Formula & Case & Method & Remark & Rising-edge energy at 0.25 Mb in the O K-edge absorption spectrum [eV] & Absorption-weighted mean photon energy ⟨E⟩ at the O K edge from 528 to 548 eV [eV] & O K-edge NEXAFS peak position (1st of 4) [eV] & O K-edge XAS peak position (peak 2 of 4) [eV] & Energy of the 3rd of 4 peaks in the O K-edge XAS spectrum [eV] & O K-edge XANES peak energy (peak 4 of 4) [eV] \\
\hline
amorphous InGaZnO4 (cooled at 3 K/ps) & O atom (neighbours Ga at 1.85 Å (which has 4 O), In at 2.09 Å (6 O), In at 2.20 Å (6 O)), defect-free, quenched sample 4, 1 eV broadening, energy scale calibrated to ZnO's measured peak & LAK with a full core hole on r2SCAN geometries & such values missed their lab check; a learned potential made the glass & 531.53 & 538.62 & 533.1 & 536.6 & 543.5 & 545.9 \\